Computed values

Zr<sub>3</sub>Se [P4<sub>2</sub>/n]; r2SCAN; total magnetic moment per atom 0.0 μ_B/atom
Ga<sub>2</sub>HgSe<sub>2</sub> [R-3m]; r2SCAN+rVV10; total magnetic moment per atom 0.0 μ_B/atom
Ta4Ag3Al4C2 [R3m]; r2SCAN; total magnetic moment per atom 0.0 μ_B/atom
Mg<sub>20</sub>BaB<sub>32</sub> [P6/mmm]; r2SCAN; total magnetic moment per atom 0.0 μ_B/atom
W<sub>2</sub>Tl<sub>6</sub>TeO<sub>18</sub> [P3]; r2SCAN+rVV10; total magnetic moment per atom 0.0 μ_B/atom
Ir<sub>2</sub>ReMo [Pmm2]; r2SCAN; total magnetic moment per atom 0.0 μ_B/atom
NbGe2 [Cmcm]; r2SCAN; total magnetic moment per atom 0.0 μ_B/atom
YCdScTe4 [Imma]; r2SCAN+rVV10; total magnetic moment per atom 0.0 μ_B/atom
InAuZn<sub>14</sub>S<sub>16</sub> [I-42m]; r2SCANh; total magnetic moment per atom 0.0 μ_B/atom
AlGaTc [P3<sub>2</sub>12]; r2SCAN+rVV10; total magnetic moment per atom 0.0 μ_B/atom
Ga<sub>2</sub>MoTa<sub>3</sub>C<sub>3</sub> [R3m]; r2SCAN+rVV10; total magnetic moment per atom 0.0 μ_B/atom
HgCu<sub>7</sub>TeI<sub>7</sub> [R3m]; r2SCAN; total magnetic moment per atom 0.0 μ_B/atom
Mg<sub>5</sub>YSi [P4/nmm]; r2SCAN; total magnetic moment per atom 0.0 μ_B/atom
Be<sub>2</sub>Cd<sub>5</sub>O<sub>7</sub> [Cc]; r2SCAN; total magnetic moment per atom 0.0 μ_B/atom
Zr<sub>12</sub>CsGe<sub>12</sub>Sb<sub>8</sub>Te<sub>4</sub> [I4/mmm]; r2SCAN+rVV10; total magnetic moment per atom 0.0 μ_B/atom
NiCa<sub>2</sub>F<sub>6</sub> [P-3]; r2SCAN+U+rVV10 (remark: the magnetic order is undecided); total magnetic moment per atom 0.2 μ_B/atom
Ir<sub>4</sub>Cu<sub>4</sub>BiBa<sub>7</sub>O<sub>24</sub> [P-1]; r2SCAN+U; total magnetic moment per atom 0.0 μ_B/atom
MgF2 [P2/m]; r2SCAN+rVV10; total magnetic moment per atom 0.0 μ_B/atom
beta′-MoO3 [P21/c]; r2SCAN+U+rVV10; total magnetic moment per atom 0.0 μ_B/atom
In7As5Te3 [P3m1]; r2SCAN+rVV10; total magnetic moment per atom 0.0 μ_B/atom
LiMg4RhF12 [P21212]; r2SCAN; total magnetic moment per atom 0.0 μ_B/atom
AlCa<sub>3</sub>LiAs<sub>2</sub>S<sub>2</sub> [P2<sub>1</sub>/c]; r2SCAN+rVV10; total magnetic moment per atom 0.0 μ_B/atom
AlZr3Ge2Se3 [Pmmn]; r2SCAN; total magnetic moment per atom 0.0 μ_B/atom
Sc<sub>15</sub>PtGe<sub>8</sub>Se<sub>32</sub> [C2/m]; r2SCANh (remark: the magnetic order is undecided); total magnetic moment per atom 0.0 μ_B/atom
sapphire (aluminum oxide); r2SCAN+U; total magnetic moment per atom 0.0 μ_B/atom
SRO (SrRuO<sub>3</sub>) [C2/m]; r2SCAN (remark: the magnetic order is undecided); total magnetic moment per atom 0.1 μ_B/atom; vs lab value: SrRuO3 (Pnma): saturation moment per atom 0.32 μB
dilithium molybdate (Li<sub>2</sub>MoO<sub>4</sub>) [Pnma]; r2SCAN+U+rVV10; total magnetic moment per atom 0.0 μ_B/atom
Ba5Mg19Ge12 [P-62m]; r2SCAN; total magnetic moment per atom 0.0 μ_B/atom
TiNa<sub>2</sub>As<sub>2</sub> [Ibam]; PBEsol; total magnetic moment per atom 0.0 μ_B/atom
TiGe<sub>2</sub>O<sub>6</sub> [Pbcn]; HSE06; total magnetic moment per atom 0.0 μ_B/atom
uranium trisilicide (USi<sub>3</sub>) [Pm-3m]; PBEsol; total magnetic moment per atom 0.0 μ_B/atom
Ni<sub>3</sub>Na<sub>2</sub>O<sub>7</sub> [P-1]; r2SCAN+U; total magnetic moment per atom 0.0 μ_B/atom